Computed values

compound & symmetry & case & functional & result \\
\hline
NaInSe2 & R-3m & (11-20) surface, 7.9 Å film & PBEsol & mean distance to the nearest neighbour 2.687 Å; distance between the film's outermost nuclei 6.857 Å; shortest distance between two atoms 2.601 Å \\
Sc5InN6 & C2/m & (100) surface, 14.3 Å film & PBEsol & mean distance to the nearest neighbour 2.159 Å; distance between the film's outermost nuclei 12.77 Å; shortest distance between two atoms 2.100 Å \\
Mg3S4Zn & R-3m & (11-20) surface plane, 7.3 Å thin film & PBEsol & mean distance to the nearest neighbour 2.388 Å; distance between the film's outermost nuclei 5.908 Å; shortest distance between two atoms 2.269 Å \\
AlAs3GaIn3N2 & Cm & (010) surface plane, 5.8 Å thin film & PBE & mean distance to the nearest neighbour 2.169 Å; distance between the film's outermost nuclei 4.928 Å; shortest distance between two atoms 1.808 Å \\
Ge4ScTa & F222 & (110) surface plane, 8.8 Å thin film & PBEsol & mean distance to the nearest neighbour 2.573 Å; distance between the film's outermost nuclei 8.136 Å; shortest distance between two atoms 2.483 Å \\
Au & - & (111) film, about 12 Å thick, with Al for the outermost Au & PBEsol & mean distance to the nearest neighbour 2.773 Å; distance from a replaced site to the nearest atom of the rest of the film 2.741 Å \\
PdPtSi & C2/m & (010) surface plane, 3.9 Å thin film & PBEsol & mean distance to the nearest neighbour 2.386 Å; distance between the film's outermost nuclei 2.033 Å; shortest distance between two atoms 2.375 Å \\
Al5As4P & R3m & (11-20) surface plane, 6.0 Å thin film & PBEsol & mean distance to the nearest neighbour 2.415 Å; distance between the film's outermost nuclei 4.491 Å; shortest distance between two atoms 2.325 Å \\
GaLiS2 & R3m & (11-20) surface plane, 5.4 Å thin film & PBE & mean distance to the nearest neighbour 2.309 Å; distance between the film's outermost nuclei 4.536 Å; shortest distance between two atoms 2.200 Å \\
PbSi2Ge3 & Imm2 & (010) surface, 12.2 Å film & PBEsol & mean distance to the nearest neighbour 2.470 Å; distance between the film's outermost nuclei 11.52 Å; shortest distance between two atoms 2.391 Å \\
wurtzite InSb & - & (10-10) surface plane, 8.0 Å thin film & PBEsol & mean distance to the nearest neighbour 2.791 Å; distance between the film's outermost nuclei 5.959 Å; shortest distance between two atoms 2.757 Å \\
GeHg2O4 & Fddd & isolated sheet, thickness 1 layer & PBE+D3(BJ) & mean distance to the nearest neighbour 1.840 Å; height between the outermost atoms 2.259 Å; lattice constant a 5.693 Å; lattice constant b 11.51 Å \\
PTa & I4_1md & (110) surface plane, 7.1 Å thin film & r2SCAN & mean distance to the nearest neighbour 2.454 Å; distance between the film's outermost nuclei 6.161 Å; shortest distance between two atoms 2.362 Å \\
As2Ga2InP & I-4m2 & (100) surface plane, 6.1 Å thin film & PBEsol & mean distance to the nearest neighbour 2.446 Å; distance between the film's outermost nuclei 4.715 Å; shortest distance between two atoms 2.358 Å \\
D022 Ga3Ta & - & (100) surface plane, 9.5 Å thin film & PBEsol & mean distance to the nearest neighbour 2.678 Å; distance between the film's outermost nuclei 7.860 Å; shortest distance between two atoms 2.588 Å \\
ClCsO3 & Pmn2_1 & (100) surface plane, 16.4 Å thin film & PBE & mean distance to the nearest neighbour 1.850 Å; distance between the film's outermost nuclei 15.18 Å; shortest distance between two atoms 1.506 Å \\